Computed values

[Cr(SO4)2(H2O)4]⁻ anion in water, octahedral, quartet, ligand bound by 2 sulfuryl O; ligand, in any protonation state: sulfate by ωB97M-V/SMD//B3LYP-D4 with no outer waters -> Wiberg bond order of the Cr–O bond to the ligand's sulfuryl group 0.44, chromium–water Wiberg bond order (WBO) 0.35